Simulation summary

* Co3CuGa4 [P4/mmm]: r2SCAN magnetic moment 0.0 μB per atom
* La2Rh2AuSi3 [Amm2]: r2SCAN electrons per atom (filled shells, La 5d) 2.2, band centre from the Fermi level (filled shells, La 5d) -2.76 eV, electrons per atom (filled shells, La 4f) 0.2, band centre from the Fermi level (filled shells, La 4f) -2.18 eV, electrons per atom (filled shells, Rh 4d) 8.3, band centre from the Fermi level (filled shells, Rh 4d) -3.30 eV
* Hf2ZrCo4Si4 [Immm]: r2SCAN shear modulus 124 GPa, Young's modulus 305 GPa, Poisson ratio 0.23, density 8.70 g/cm³, hydrostatic bulk modulus 187 GPa, universal anisotropy index 0.13
* Zn6Al [P4/nbm]: r2SCAN resistivity times mean free path along worst axis 11.2 ×10⁻¹⁶ Ω m²
* LiAg2PbF8 [P1]: HSE06 sizes of the largest moments within atomic spheres (Ag) 0.57 μB, sizes of the largest moments within atomic spheres (F) 0.15 μB
* TiCr3Ga2C2 [P3m1]: r2SCAN states at the Fermi level 0.33 per eV per atom
* Hf6NiSb2 [P-62m]: r2SCAN volume 20 Å³ per atom
* Na2BaPbCl6 [R3]: r2SCAN+rVV10 shifted to the HSE06 gap refractive index at long wavelengths 1.77, electronic permittivity 3.12, refractive index at 589 nm 1.80, birefringence at long wavelengths 0.026, birefringence at 589 nm 0.028, Abbe number 30